Simulation summary

We ran LDA on MoRu$_3$Ge$_2$ (P4/mmm, #123) and found that its formation energy is -0.16 eV/atom.
When Sr2Cu3Sn (R-3m) is calculated with HSE06, the formation energy is -0.12 eV/atom.
We ran TPSS on MgSc3Ag2 (P4/mmm) and found that its formation energy is -0.18 eV/atom.
When Zr$_3$TiNb$_2$N$_6$ (C2/m, #12) is calculated with HSE06, the formation energy is -1.55 eV/atom.
We ran N12 on InBi$_2$AsTa$_4$O$_{16}$ (P1, #1) (remark: doubtful: it includes the strain energy of another functional's geometry) and found that its formation energy is -2.22 eV/atom.
We ran PET-OMat-S (machine-learned potential) on Ga$_3$AlSb$_4$ (Pm, #6) and found that its formation energy is -0.14 eV/atom.
We ran PET-OMAD-S (machine-learned potential) on Na$_4$SSe (R$\bar{3}$m, #166) and found that its formation energy is -1.05 eV/atom.
When Rh$_2$CdHg$_3$ (Cmmm, #65) is calculated with MS0, the formation energy is 0.08 eV/atom.
When Ti$_8$Fe$_3$Ni (P422, #89) is calculated with mBEEF, the formation energy is -0.17 eV/atom.
We ran AM05 on LaAuCu2 (R3m) (remark: doubtful: it includes the strain energy of another functional's geometry) and found that its formation energy is -0.30 eV/atom.
When CaAc$_2$O$_4$ (I4/mmm, #139) is calculated with LDA, the formation energy is -3.38 eV/atom.
When Ta$_3$N$_2$S (P6$_3$/mmc, #194) is calculated with PBEsol, the formation energy is -0.92 eV/atom.
We ran r2SCAN on ZrRuIr6 (P4/mmm) and found that its formation energy is -0.36 eV/atom.
We ran WC on SrCaZrPbO6 (R3) (remark: doubtful: it includes the strain energy of another functional's geometry) and found that its formation energy is -2.59 eV/atom.
We ran LDA on Y$_3$Au$_2$Ga (P4/mmm, #123) and found that its formation energy is -0.81 eV/atom.
We ran PBEsol on CaMg$_3$La$_2$ (P4/mmm, #123) and found that its formation energy is -0.09 eV/atom.
When MgHfN$_2$ (I4$_1$/amd, #141) is calculated with LDA, the formation energy is -1.83 eV/atom.
We ran r²SCAN+D4 on Zn$_3$SSe$_2$ (Cc, #9) (remark: doubtful: it includes the strain energy of another functional's geometry) and found that its formation energy is -0.90 eV/atom.
When Sr6SnSiNF (F-43m) is calculated with r2SCAN, the formation energy is -1.22 eV/atom.
When SbS$_2$ (C2/m, #12) is calculated with LDA (remark: doubtful: it includes the strain energy of another functional's geometry), the formation energy is -0.31 eV/atom.
When Ag$_2$CdPbTe$_4$ (I$\bar{4}$2m, #121) is calculated with PET-OMat-S (machine-learned potential), the formation energy is -0.18 eV/atom.
We ran PET-OMat-S+D3(BJ) (machine-learned potential) on Cs$_2$LiInI$_4$ (P2/m, #10) and found that its formation energy is -1.37 eV/atom.
We ran LDA on KRbLiVTe4 (I-4) and found that its formation energy is -0.61 eV/atom.
When CsInS2 (R-3m) is calculated with r2SCAN, the formation energy is -1.10 eV/atom.